{"formula": "BaIr2RhGa4", "sg": "R-3m", "case": "Co dopant on an Ir site, 1 in 8", "xc": "GGA-PBEsol", "substitution energy [eV]": 0.7}
{"formula": "RbEuS2O8", "sg": "C2/c", "case": "neutral O vacancy (site 2 of 4), 48-atom cell", "xc": "r²SCAN", "net spin moment of the cell [μB]": 26, "largest spin moment on one atom [μB]": 6.243}
{"formula": "MgPSe3", "case": "Bi dopant on a Se site in a sheet, 1 in 24", "xc": "SCAN+rVV10", "ionization potential [eV]": 5.7}
{"formula": "SnPt7Al4", "sg": "Cm", "case": "far pair", "xc": "HISS", "density of states within about 0.4 eV of the Fermi level [states/eV per atom]": 0.262}
{"formula": "CaCuBi", "case": "thin film exposing the (110) face, about 9 Å thick, with Mg for the outermost Ca", "xc": "LDA", "ionization potential [eV]": 4.0}
{"formula": "Ba2SrO3", "sg": "Fddd", "case": "S substituting for O (site 1 of 2), 1 in 12", "xc": "vdW-DF-cx", "remark": "doubtful: it includes the strain energy of another functional's geometry", "substitution energy [eV]": 1.9}
{"formula": "RhPd4", "sg": "R-3m", "xc": "PET-OMat-S (machine-learned potential)", "lowest optical phonon at the zone centre (negative if imaginary) [cm⁻¹]": 50.02}
{"formula": "Ba2PdGe", "case": "thin film exposing the (11-20) face, about 9 Å thick (on the ordered crystal's own axes), with Ni for the outermost Pd", "xc": "vdW-DF-cx", "work function [eV]": 1.7}
{"formula": "CrCoPt2", "sg": "I4/mmm", "case": "(100) facet, 3.7 Å film", "xc": "PBEsol+SOC", "remark": "not the ground state", "magnetic moment [μB/atom]": 1.6}
{"formula": "In4Al3P6As", "sg": "P1", "xc": "r²SCAN", "computed widest gap near the Fermi level [eV]": 1.629, "computed gap between filled and empty levels [eV]": 1.629}
{"formula": "half-Heusler TiCoAs", "xc": "r²SCAN", "longitudinal speed of sound in a polycrystal [km/s]": 6.669, "transverse speed of sound in a polycrystal [km/s]": 3.776, "elastic Debye temperature [K]": 514.0}
{"formula": "Fe2Co7Al3", "sg": "Immm", "xc": "PBEsol+DMFT", "computed band gap [eV]": 0.0}
{"formula": "Zn6STe5", "sg": "Pm", "case": "Hg dopant on a Zn site (site 5 of 6), 1 in 12", "xc": "GGA-PBEsol", "computed widest gap near the Fermi level [eV]": 0.576, "computed gap between filled and empty levels [eV]": 0.576}
{"formula": "ordered Hg0.5Zn0.5Se0.25Te0.75", "sg": "P3m1", "case": "neutral Zn vacancy (site 2 of 2), 32-atom cell", "xc": "r²SCAN", "mean outward shift of the defect site's first shell of neighbours [Å]": -0.113, "largest shift of a host atom [Å]": 0.146}
{"formula": "Mn3Fe2Co2", "sg": "R-3m", "case": "(11-20) facet, 4.8 Å film", "xc": "r²SCAN", "remark": "doubtful", "surface energy [J/m2]": 3.3}
{"formula": "Sr2AlNbO6", "sg": "Fm-3m", "case": "Ga substituting for Nb, 1 in 4", "xc": "TASK", "remark": "doubtful", "net spin moment of the cell [μB]": 1.996}
{"formula": "Ga2AlP3", "sg": "P-4m2", "case": "neutral Al-on-Ga antisite (site 2 of 3), 48-atom cell, from the pure elements", "xc": "LDA", "remark": "doubtful: it includes the strain energy of another functional's geometry", "formation energy [eV]": -0.4}
{"formula": "ordered Hf0.75Zr0.25N", "sg": "R3m", "case": "neutral Zr vacancy, 32-atom cell, from the pure elements", "xc": "rMS-RPBEl", "remark": "doubtful: it includes the strain energy of another functional's geometry", "formation energy [eV]": 3.0}
{"formula": "NaZr2AsTe2", "sg": "R-3m", "case": "neutral Te self-interstitial, 24-atom cell, from the pure elements", "xc": "r²SCAN", "formation energy [eV]": 2.6}
{"formula": "ordered Ge0.2Si0.8", "sg": "I41/amd", "xc": "r²SCAN", "volume [Å³/atom]": 21}
{"formula": "L12 TaRh3", "case": "Pb dopant on a Rh site, 1 in 24", "xc": "HSE", "substitution energy [eV]": 1.9}
{"formula": "TaNb4Ti2C7", "sg": "R-3m", "case": "N substituting for C (next to 6 Ti), 14.3% N", "xc": "rev-vdW-DF2", "density of states within about 0.4 eV of the Fermi level [states/eV per atom]": 0.358}
{"formula": "ordered Hf3.5Zr0.5CN", "sg": "C2", "xc": "OFR2", "remark": "doubtful: it includes the strain energy of another functional's geometry", "formation energy [eV/atom]": -1.1}
{"formula": "ordered PtSe0.5S1.5", "sg": "P-3m1", "xc": "N12-SX", "computed band gap [eV]": 1.2}